First-principles data

## Ge2MoSi2W in No. 99, (110)-oriented surface, 9.3 Å film
PBE results
DOS near E_F (about ±0.2 eV): 0.616 states/eV per atom

## Sb2SiZn in No. 160, (11-20)-oriented surface, 6.4 Å film
PBEsol results
DOS near E_F (about ±0.2 eV): 0.556 states/eV per atom

## L12 Cu3Pd in No. 221
PBE results
DOS near E_F (about ±0.2 eV): 0.391 states/eV per atom
⟨v_F⟩: 6.781 10⁵ m/s

## ordered TiGe0.5Si1.5 in No. 5
r²SCAN results
DOS near E_F (about ±0.2 eV): 0.341 states/eV per atom

## BC8 tin
PBEsol results
remark: doubtful
DOS near E_F (about ±0.2 eV): 0.361 states/eV per atom

## PdPtTe2 in No. 160, (11-20)-oriented surface, 6.0 Å film
PW91 results
DOS near E_F (about ±0.2 eV): 0.657 states/eV per atom

## AlAu2Mn in No. 225, (110)-oriented surface, 6.8 Å film
LDA results
DOS near E_F (about ±0.2 eV): 0.499 states/eV per atom
DOS spin polarization near E_F: -22.02 %
largest atomic spin magnetic moment: 4.114 μB

## hcp rhodium
r²SCAN results
DOS near E_F (about ±0.2 eV): 1.568 states/eV per atom
⟨v_F⟩: 4.268 10⁵ m/s

## ordered W0.5Mo0.5 in No. 65
r2SCAN+SOC results
DOS near E_F (about ±0.2 eV): 0.468 states/eV per atom

## LiZn, (111) film, about 14 Å thick, with Cd for the outermost Zn
LDA results
DOS near E_F (about ±0.2 eV): 0.429 states/eV per atom

## CsCl-type LaHg in Pm-3m, (110) surface, 8.3 Å film
PBE results
DOS near E_F (about ±0.2 eV): 1.240 states/eV per atom

## ordered Ba0.5Sr0.5Si2 in No. 119
LDA results
DOS near E_F (about ±0.2 eV): 0.290 states/eV per atom

## As2In2MoW in No. 12, (100)-oriented surface, 18.7 Å film
PBEsol results
DOS near E_F (about ±0.2 eV): 0.831 states/eV per atom

## CoPt in No. 12, (001)-oriented surface, 17.7 Å film
PBEsol results
DOS near E_F (about ±0.2 eV): 1.161 states/eV per atom
DOS spin polarization near E_F: -66.56 %
largest atomic spin magnetic moment: 1.957 μB

## Fe2InSb in No. 4, (100)-oriented surface, 5.0 Å film
PBEsol results
DOS near E_F (about ±0.2 eV): 0.884 states/eV per atom
DOS spin polarization near E_F: -60.23 %
largest atomic spin magnetic moment: 2.372 μB

## Fe2Ni3, (001) film, about 13 Å thick ({110} on the underlying cubic axes), with Pd for the outermost Ni
AM05 results
DOS near E_F (about ±0.2 eV): 0.947 states/eV per atom
DOS spin polarization near E_F: -69.70 %
largest atomic spin magnetic moment: 2.915 μB

## NOTi2 in No. 166
PBE results
DOS near E_F (about ±0.2 eV): 0.406 states/eV per atom
⟨v_F⟩: 5.328 10⁵ m/s

## CaF2-type nickel disilicide, (111)-oriented surface, 12.6 Å film
LDA results
DOS near E_F (about ±0.2 eV): 0.325 states/eV per atom

## TaV in Cmmm, (100) surface, 6.4 Å film
PBEsol results
DOS near E_F (about ±0.2 eV): 1.609 states/eV per atom

## Al2Ni in No. 71, (001)-oriented surface, 16.0 Å film
PBE results
DOS near E_F (about ±0.2 eV): 0.476 states/eV per atom

## SbNbS4 in P2/m, sheet, 1 layer
PBE results
DOS near E_F (about ±0.2 eV): 0.184 states/eV per atom

## N3V2 in No. 164, (10-10)-oriented surface, 9.6 Å film
PBEsol results
DOS near E_F (about ±0.2 eV): 0.396 states/eV per atom

## SrLa, (11-20) film, about 12 Å thick, with Ba for the outermost Sr
revPBE results
DOS near E_F (about ±0.2 eV): 1.942 states/eV per atom

## Hf in Fm-3m
PBE results
DOS near E_F (about ±0.2 eV): 1.413 states/eV per atom
⟨v_F⟩: 4.771 10⁵ m/s

## ordered Hf0.5Zr0.5N in No. 123, (110)-oriented surface, 6.8 Å film
PBE results
DOS near E_F (about ±0.2 eV): 0.360 states/eV per atom

## CGe2Si3 in No. 156, (11-20)-oriented surface, 5.4 Å film
PBEsol results
DOS near E_F (about ±0.2 eV): 0.401 states/eV per atom

## PtSi2Ti in No. 31, (100)-oriented surface, 8.0 Å film
RPBE results
DOS near E_F (about ±0.2 eV): 0.483 states/eV per atom

## AlGaPSb in No. 160, (11-20)-oriented surface, 6.1 Å film
PBEsol results
DOS near E_F (about ±0.2 eV): 0.241 states/eV per atom

## cupric oxide in No. 131
PBE results
DOS near E_F (about ±0.2 eV): 0.565 states/eV per atom
⟨v_F⟩: 2.908 10⁵ m/s

## manganese in No. 225, (111)-oriented surface, 14.0 Å film
r²SCAN results
remark: doubtful
DOS near E_F (about ±0.2 eV): 1.117 states/eV per atom

## Au2BaMn in No. 123
PBE results
DOS near E_F (about ±0.2 eV): 0.652 states/eV per atom
⟨v_F⟩: 4.710 10⁵ m/s
DOS spin polarization near E_F: -42.65 %
largest atomic spin magnetic moment: 3.982 μB

## ruthenium diboride in No. 59, (100)-oriented surface, 4.3 Å film
r²SCAN results
remark: doubtful
DOS near E_F (about ±0.2 eV): 0.388 states/eV per atom